DFT results

* HfTaTi2O8 (Cmmm): PBE (remark: doubtful: it includes the strain energy of another functional's geometry) formation energy from the elements -3.12 eV per atom